Simulation summary

Formula, Symmetry, observed, Method, Remark, Result
GeO2, Pna2_1, "GeO2 (tetragonal, P42/mnm): Debye temperature 870 K", r²SCAN, -, highest phonon frequency 965 cm-1; highest longitudinal phonon frequency at gamma 965 cm-1; mean phonon frequency 428 cm-1; Debye temperature of the mean phonon frequency 821 K; widest phonon gap 229 cm-1; zero point energy 79.6 meV/atom
ZrMg2BiO6, R3, -, r²SCAN, "may be too low, without LO-TO splitting", highest phonon frequency 666 cm-1
Sc4O, Cmce, -, r²SCAN, -, highest phonon frequency 377 cm-1; mean phonon frequency 219 cm-1; Debye temperature of the mean phonon frequency 420 K; widest phonon gap 0 cm-1; zero point energy 40.7 meV/atom; isochoric specific heat at 298 K 0.575 J/(g K)
manganosite (MnO), -, "zone-centre LO phonon 550 cm⁻¹ (rocksalt, 298 K, IR reflectance), Debye temperature 525.7 K (298 K, from elastic constants)", r2SCAN+U, -, highest phonon frequency 532 cm-1; highest longitudinal phonon frequency at gamma 532 cm-1; mean phonon frequency 267 cm-1; Debye temperature of the mean phonon frequency 511 K; widest phonon gap 0 cm-1; zero point energy 49.6 meV/atom
Hf3Ba2O8, C2/m, -, r²SCAN, -, highest phonon frequency 670 cm-1; mean phonon frequency 311 cm-1; Debye temperature of the mean phonon frequency 596 K; widest phonon gap 10 cm-1; zero point energy 57.8 meV/atom; isochoric specific heat at 298 K 0.278 J/(g K)
Ga6Sr5O14, P2_1/c, -, r²SCAN, -, highest phonon frequency 766 cm-1; highest longitudinal phonon frequency at gamma 766 cm-1; mean phonon frequency 327 cm-1; Debye temperature of the mean phonon frequency 627 K; widest phonon gap 28 cm-1; zero point energy 60.8 meV/atom
ordered Ba3As0.5P1.5, R3, -, r2SCAN+rVV10, -, highest phonon frequency 243 cm-1; highest longitudinal phonon frequency at gamma 243 cm-1; mean phonon frequency 112 cm-1; Debye temperature of the mean phonon frequency 215 K; widest phonon gap 22 cm-1; zero point energy 20.8 meV/atom
face-centered cubic Ni, -, Debye temperature 390 K (295 K), r²SCAN, -, highest phonon frequency 304 cm-1; mean phonon frequency 212 cm-1; Debye temperature of the mean phonon frequency 406 K; widest phonon gap 0 cm-1; zero point energy 39.4 meV/atom; isochoric specific heat at 298 K 0.388 J/(g K)
AuRhS2, C2/c, -, r²SCAN, -, highest phonon frequency 409 cm-1; mean phonon frequency 229 cm-1; Debye temperature of the mean phonon frequency 440 K; widest phonon gap 39 cm-1; zero point energy 42.6 meV/atom; isochoric specific heat at 298 K 0.242 J/(g K)
Mo3Zn2N, P4132, -, r²SCAN, -, highest phonon frequency 597 cm-1; mean phonon frequency 234 cm-1; Debye temperature of the mean phonon frequency 448 K; widest phonon gap 235 cm-1; zero point energy 43.4 meV/atom; isochoric specific heat at 298 K 0.304 J/(g K)
Cu3VO6, Cmc21, -, r²SCAN, -, highest phonon frequency 973 cm-1; highest longitudinal phonon frequency at gamma 973 cm-1; mean phonon frequency 370 cm-1; Debye temperature of the mean phonon frequency 710 K; widest phonon gap 114 cm-1; zero point energy 68.8 meV/atom
CoAuSe2, R-3m, -, r²SCAN, "has imaginary modes; may be too low, without LO-TO splitting", highest phonon frequency 321 cm-1